{"compound": "Fe7Pt", "space_group": "Cmmm", "method": "DFT (PBEsol)", "electronic density of states near the Fermi level (within about 0.2 eV) [states/eV per atom]": 0.947, "spin polarization near the Fermi level [%]": 13.22, "maximum site-projected spin moment [μB]": 2.578}
{"compound": "CaMgO4", "space_group": "P2_1/c", "system": "P-1 chemical order, 67% hetero-pairs", "method": "r2SCAN meta-GGA", "V/N [Å^3/atom]": 11.1}
{"compound": "InB3N2P2", "space_group": "Pmm2", "system": "+3% biaxial strain in the (010) plane", "method": "AK13", "reflectivity at 589 nm [%]": 29.44, "refractive index n (λ = 589 nm)": 2.736, "Im(ñ) at 589 nm": 1.246, "refractive index n (λ = 193 nm)": 2.971, "Im(ñ) at 193 nm": 0.878}
{"compound": "Sn4PbSiN2", "space_group": "P2/m", "method": "HISS", "lowest ω_opt(Γ) (< 0 if imaginary) [cm-1]": -292.4}
{"compound": "Sb2S2Te", "space_group": "I4/mmm", "method": "DFT-LDA", "electronic density of states near the Fermi level (within about 0.2 eV) [states/eV per atom]": 0.331}
{"compound": "Ag2B2SSe3", "space_group": "P1", "system": "P1 chemical order, 42% hetero-pairs", "method": "DFT (PBEsol)", "ΔH_f [eV per atom]": -0.12}
{"compound": "AlPGeS", "space_group": "P3m1", "method": "LDA (VWN)", "orientationally averaged effective hole mass (harmonic average) [m0]": 0.461}
{"compound": "Mg3Y3Au2Cu", "space_group": "P-62m", "system": "under biaxial strain of +2.4% in the (11-20) plane", "method": "BEEF-vdW", "electronic density of states near the Fermi level (within about 0.2 eV) [states/eV per atom]": 0.798}
{"compound": "CaNiO2", "space_group": "P4/mmm", "method": "optB88-vdW", "electronic density of states near the Fermi level (within about 0.2 eV) [states/eV per atom]": 0.608, "average Fermi velocity [10⁵ m/s]": 2.416, "spin polarization near the Fermi level [%]": -47.31, "maximum site-projected spin moment [μB]": 0.323}
{"compound": "Sr2HfSnO6", "space_group": "Fm-3m", "system": "pressure: 10 GPa", "method": "LAK", "remark": "doubtful", "orientationally averaged effective hole mass (harmonic average) [m0]": 1.166}
{"compound": "Nb4W5", "space_group": "I4/mmm", "system": "+3.6% strain along [110], no Poisson relaxation", "method": "HSE06 hybrid DFT", "calculated energy band gap [eV]": 0.00}
{"compound": "Sb2Ga2NAs3", "space_group": "P3m1", "method": "DFT (PBEsol)", "electronic density of states near the Fermi level (within about 0.2 eV) [states/eV per atom]": 0.307}
{"compound": "Mo3Al2", "space_group": "P4/mbm", "method": "LAK", "V/N [Å^3/atom]": 15.7}
{"compound": "Fe2Co5Ni", "space_group": "I4/mmm", "system": "-3% uniaxial deformation along [001]", "method": "HSE06 hybrid DFT", "remark": "doubtful: the cells may be in different spin or electronic states, so their differences needn't come from the stated change", "total magnetic moment per atom [μB/atom]": 2.02}
{"compound": "scandium niobate", "space_group": "Cmmm", "method": "DFT-LDA", "orientationally averaged effective hole mass (harmonic average) [m0]": 2.061, "isotropic shear modulus μ (Hill approximation) [GPa]": 93.59, "Young's modulus (Voigt–Reuss–Hill average) [GPa]": 245.8, "Poisson's ratio (Voigt–Reuss–Hill average)": 0.313, "v_L (polycrystal) [km s⁻¹]": 8.415}
{"compound": "CsCuF6", "space_group": "R-3", "method": "PET-MAD-S 1.6 (machine-learned potential)", "ΔH_f [eV per atom]": -1.66}
{"compound": "ZrTaAg8", "space_group": "Cmmm", "method": "DFT (PBEsol)", "V/N [Å^3/atom]": 17.1}
{"compound": "InAl4P4N", "space_group": "Imm2", "method": "SOGGA11", "remark": "without LO-TO splitting", "ω_max(Γ) [cm-1]": 495}
{"compound": "Ti2N2S", "space_group": "Cmc2_1", "method": "DFT-LDA", "calculated energy band gap [eV]": 1.24}
{"compound": "ScRhNiSn", "space_group": "F-43m", "method": "BEEF-vdW", "ΔH_f [eV per atom]": -0.68}
{"compound": "Cu3PSSe3", "space_group": "Cm", "method": "DFT (PBEsol)", "V/N [Å^3/atom]": 19.2}
{"compound": "In4BNP4", "space_group": "R3m", "system": "-3.6% uniaxial deformation along [0001]", "method": "r2SCAN meta-GGA", "remark": "doubtful: the gap is so narrow that the bands may be crossed or inverted", "calculated energy band gap [eV]": 0.04}
{"compound": "Zr2HgAl", "space_group": "I4/mmm", "method": "PET-OMat-S (machine-learned potential)", "bulk modulus B_0 [GPa]": 99}
{"compound": "TaCoAl5", "space_group": "P4/mmm", "system": "on the lattice of HfCoAl5", "method": "r2SCAN meta-GGA", "electronic density of states near the Fermi level (within about 0.2 eV) [states/eV per atom]": 0.464}